When LaRhO3 [Pnma] is calculated with DFT (r2SCAN), the relative coherence contribution to the lattice thermal conductivity at 300 K (r2SCAN) is 6 %, the mode-averaged phonon linewidth normalized by frequency at 300 K with the r2SCAN meta-GGA is 2.1 %, the highest principal lattice thermal conductivity (LTC) at 300 K from an r2SCAN phonon BTE calculation is 6.41 W/(m·K), the phonon mean free path at 50% cumulative lattice thermal conductivity at 300 K (BTE, r2SCAN) is 30.5 nm, the direction-averaged phonon thermal conductivity of the isotopically pure crystal at 300 K from the Boltzmann transport equation with r2SCAN is 6.16 W/(m·K) and the τ_4ph⁻¹/τ_tot⁻¹ for heat-carrying modes (r2SCAN-BTE, T = 300 K) is 7 %.

When tetragonal CaPdF4 [I4/mcm] is calculated with DFT (r2SCAN), the relative coherence contribution to the lattice thermal conductivity at 300 K (r2SCAN) is 7 %, the anisotropy factor κ_lat(max)/κ_lat(min) at T = 300 K from the BTE with the r2SCAN meta-GGA is 1.29, the lattice contribution to the thermal conductivity along the least conducting axis at 300 K, calculated by solving the BTE with the r²SCAN functional is 5.56 W/(m·K), the mode-averaged phonon linewidth normalized by frequency at 300 K with the r2SCAN meta-GGA is 2.5 %, the highest principal lattice thermal conductivity (LTC) at 300 K from an r2SCAN phonon BTE calculation is 7.18 W/(m·K) and the phonon mean free path at 50% cumulative lattice thermal conductivity at 300 K (BTE, r2SCAN) is 25.4 nm.

We ran DFT (r2SCAN) on KNa2AgO2 [Pnnm] and found that its relative coherence contribution to the lattice thermal conductivity at 300 K (r2SCAN) is 8 %, its anisotropy factor κ_lat(max)/κ_lat(min) at T = 300 K from the BTE with the r2SCAN meta-GGA is 1.28, its lattice contribution to the thermal conductivity along the least conducting axis at 300 K, calculated by solving the BTE with the r²SCAN functional is 2.30 W/(m·K), its highest principal lattice thermal conductivity (LTC) at 300 K from an r2SCAN phonon BTE calculation is 2.95 W/(m·K), its phonon mean free path at 50% cumulative lattice thermal conductivity at 300 K (BTE, r2SCAN) is 12.9 nm and its direction-averaged phonon thermal conductivity of the isotopically pure crystal at 300 K from the Boltzmann transport equation with r2SCAN is 2.72 W/(m·K).

When monoclinic Na3BiO4 [P2/c] is calculated with DFT (r2SCAN), the relative coherence contribution to the lattice thermal conductivity at 300 K (r2SCAN) is 10 %, the mode-averaged phonon linewidth normalized by frequency at 300 K with the r2SCAN meta-GGA is 2.9 %, the highest principal lattice thermal conductivity (LTC) at 300 K from an r2SCAN phonon BTE calculation is 3.41 W/(m·K), the phonon mean free path at 50% cumulative lattice thermal conductivity at 300 K (BTE, r2SCAN) is 21.9 nm, the direction-averaged phonon thermal conductivity of the isotopically pure crystal at 300 K from the Boltzmann transport equation with r2SCAN is 2.91 W/(m·K) and the τ_4ph⁻¹/τ_tot⁻¹ for heat-carrying modes (r2SCAN-BTE, T = 300 K) is 11 %.